Calculated properties

- the reaction CH3OH* → CH3* + OH* on Ir(111) precovered with 1.9 acac per nm², 1.61 nm² cell, acac: acetylacetonate: r2SCAN+rVV10//rev-vdW-DF2 (remark: the same calculation in rev-vdW-DF2 missed its lab check on clean surfaces' barriers; the barrier may be too high, as the path starts above the reactants' lowest state; only an estimate, as no saddle converged) forward activation barrier from the adsorbed reactant 2.21 eV, reverse activation energy relative to the separately adsorbed products 2.33 eV, transition-state energy referenced to the vapour-phase reactant 1.19 eV
- the reaction Rh(CH2CHCH2)(CO)2* → Rh(CH2CHCH)(CO)2* + H* on Rh(211) precovered with 7.5 NH per nm², 1.07 nm² cell: optB88-vdW//rev-vdW-DF2 (remark: the same calculation in rev-vdW-DF2 missed its lab check on clean surfaces' barriers; the layer rearranges into a higher form than its reference, and a lower one may exist) forward activation barrier from the adsorbed reactant 1.18 eV, transition-state energy referenced to the vapour-phase reactant -0.98 eV